Calculated properties

[LDA] Ag₂Al₂STe₂Se (No. 5) (remark: doubtful: it includes the strain energy of another functional's geometry): energy of mixing from Ag2Al2STe3 and Ag2Al2SSe3 in the C2 structure = 13.50 meV/atom